## clean Ru(0001), reaction HfCl4 → HfCl3* + Cl* at a full inhibitor layer of 1,2,4-triazole (bound by triazole → C2H3N3*; 3.8 per nm²), slab cell with a surface area of 1.57 nm²
optB88-vdW//r2SCAN+rVV10 results
remark: not checked against measurements; the inhibitors move aside, over an unknown barrier
reaction energy (from the separated reactants to the adsorbed products): -2.05 eV